DFT results

| compound | space group | system | theory | remark | result |
|---|---|---|---|---|---|
| MnIn$_{2}$Se$_{3}$S | P1 | at 600 K | r2SCAN+rVV10 | - | cubic forces at classical thermal displacements percent of harmonic 29; four phonon percent of heat carrying phonons scattering 20; tunnelling percent of conductivity 5 |
| Zn$_{3}$As$_{2}$O$_{6}$ | P2$_{1}$/c | at 600 K | r²SCAN | - | frequency below which heat is carried in 100 nm grains (50%) 38 cm-1; frequency below which heat is carried in 100 nm grains (90%) 134 cm-1 |
| BeCdSn$_{2}$As$_{4}$ | I$\bar{4}$ | - | r2SCAN+rVV10 | - | energy above hull 22 meV/atom; cohesive energy 3.25 eV/atom; density 5.51 g/cm³; formation energy with spin-orbit coupling -0.195 eV/atom |
| MgHfN$_{2}$ | I4$_{1}$/amd | at 300 K | r²SCAN | - | cubic forces at classical thermal displacements percent of harmonic 11; four phonon percent of heat carrying phonons scattering 11; tunnelling percent of conductivity 2 |
| Hg(ClO$_{3}$)(OH) | Pbcm | - | r2SCAN+rVV10 and r2SCAN | - | strongest infrared line 3289 cm-1; strongest infrared line's intensity 2224 km/mol; total infrared intensity 5113 km/mol; highest polar longitudinal frequency 3367 cm-1 |
| FeAl$_{3}$ | P4$_{2}$/mnm | - | r²SCAN | - | static dielectric constant 40.3 |
| Zn$_{2}$PdF$_{6}$ | P$\bar{3}$1m | - | r²SCAN | without LO-TO splitting | highest zone-center phonon frequency 480 cm-1 |
| SrAs2O4 | C2 | - | r2SCAN+rVV10 and r2SCAN | - | electron Frohlich coupling 4.03; electron polaron binding 223 meV; hole Frohlich coupling 5.12; hole polaron binding 296 meV; mean longitudinal polar phonon 52 meV |